DFT results

At the rev-vdW-DF2 level, SnSb2Te4 [R-3m] (+1.6% (0001) biaxial strain) shows a relative change in the (0001) interplanar spacing of -1.793 %.
At the DFT-PBEsol level, HgMg2SeTe2 [P3m1] (+2.4% (0001) biaxial strain) shows a relative change in the (0001) interplanar spacing of -2.034 %.
At the PBE+D3(BJ) level, Mo2SSe3 [P-6m2] (-1.5% (0001) biaxial strain) shows a relative change in the (0001) interplanar spacing of 0.585 %.
According to DFT-PBE, magnesium germanium nitride (MgGeN2) [P3m1] (-0.5% (0001) biaxial strain) has a relative change in the (0001) interplanar spacing of 0.224 %.
At the DFT-PBEsol level, Sr3Hf2SnO9 [P-3m1] (-0.8% (0001) biaxial strain) shows a relative change in the (0001) interplanar spacing of 0.667 %.
According to DFT (LDA), ZrTiN2 [R-3m] (+2% (0001) biaxial strain) has a relative change in the (0001) interplanar spacing of -1.648 %.
At the DFT-PBEsol level, HgZn2O3 [R3] (+3.6% (0001) biaxial strain) shows a relative change in the (0001) interplanar spacing of -3.588 %.
According to DFT-PBEsol, wurtzite aluminum antimonide [P6_3mc] (-4.5% (0001) biaxial strain) has a relative change in the (0001) interplanar spacing of 2.469 %.
According to DFT-PBE, ScIn2GaO6 [R3] (-2% (0001) biaxial strain) has a relative change in the (0001) interplanar spacing of 1.898 %.
According to DFT-r2SCAN, AuAg3In [R3m] (+1.5% (0001) biaxial strain) has a relative change in the (0001) interplanar spacing of -1.634 %.
At the DFT-r2SCAN level, Ga2PAs [P3m1] (+1.5% (0001) biaxial strain) shows a relative change in the (0001) interplanar spacing of -0.597 %.
According to DFT-PBEsol, cadmium metastannate (CdSnO3) [R32] (+3% (0001) biaxial strain) has a relative change in the (0001) interplanar spacing of -2.745 %.
At the DFT-PBEsol level, ScInGa2O6 [R3] (-0.75% (0001) biaxial strain) shows a relative change in the (0001) interplanar spacing of 0.668 %.
According to DFT-PBE, Ge2SbAuTe5 [P3m1] (+2% (0001) biaxial strain) has a relative change in the (0001) interplanar spacing of -3.039 %.
At the DFT-PBE level, TaNbVN3 [P-6] (-3% biaxial strain in the (0001) plane) shows a relative change in the (0001) interplanar spacing of 1.565 %.
According to DFT-PBE, NbMnFe4 [P-6m2] (+2% (0001) biaxial strain) has a relative change in the (0001) interplanar spacing of -1.029 %.
At the DFT-PBEsol level, LaPd2 [P6/mmm] (+2% biaxial strain in the (0001) plane) shows a relative change in the (0001) interplanar spacing of -2.691 %.
According to DFT-PBEsol, Hf3ZrMo8 [R3m] (-0.8% biaxial strain in the (0001) plane) has a relative change in the (0001) interplanar spacing of 0.844 %.
At the PBE+D3(BJ) level, TaMoS3Se [P3m1] (+1% biaxial strain in the (0001) plane) shows a relative change in the (0001) interplanar spacing of -0.282 %.
At the DFT (LDA) level, MgZn4S5 [R3m] (+1% (0001) biaxial strain) shows a relative change in the (0001) interplanar spacing of -0.693 %.
At the DFT-PBEsol level, wurtzite beryllium selenide (-3% (0001) biaxial strain) shows a relative change in the (0001) interplanar spacing of 1.093 %.
At the DFT-PBE level, Sn3Si5 [R3m] (-2% (0001) biaxial strain) shows a relative change in the (0001) interplanar spacing of 0.891 %.
At the DFT-PBEsol level, Sn2Ge5Si [P3m1] (-1.6% (0001) biaxial strain) shows a relative change in the (0001) interplanar spacing of 0.615 %.
According to DFT-PBEsol, thallium bismuth selenide (TlBiSe2) [R-3m] (-2.4% (0001) biaxial strain) has a relative change in the (0001) interplanar spacing of 2.763 %.
At the PBE+D3(BJ) level, W3MoSe8 [P-6m2] (-3% (0001) biaxial strain) shows a relative change in the (0001) interplanar spacing of 1.226 %.
At the DFT-PBEsol level, CuPt-ordered InGaSb2 (-0.75% (0001) biaxial strain) shows a relative change in the (0001) interplanar spacing of 0.415 %.
At the DFT-PBEsol level, Pb6O [P-31c] (-2% (0001) biaxial strain) shows a relative change in the (0001) interplanar spacing of 2.830 %.
At the PBE+D3(BJ) level, TaMoS2Se2 [P3m1] (-2.25% biaxial strain in the (0001) plane) shows a relative change in the (0001) interplanar spacing of 0.770 %.
At the DFT (LDA) level, Ag5CuSn6 [P-3m1] (-0.5% (0001) biaxial strain) shows a relative change in the (0001) interplanar spacing of 0.353 %.
At the DFT-PBEsol level, titanium(III) oxyfluoride (TiOF) [R-3m] (+0.5% (0001) biaxial strain) shows a relative change in the (0001) interplanar spacing of -0.728 %.
According to DFT-PBEsol, Ta3AlC2 MAX phase (-1% (0001) biaxial strain) has a relative change in the (0001) interplanar spacing of 0.702 %.
At the DFT-PBEsol level, MgZn4S4Se [R3m] (+1.2% (0001) biaxial strain) shows a relative change in the (0001) interplanar spacing of -0.794 %.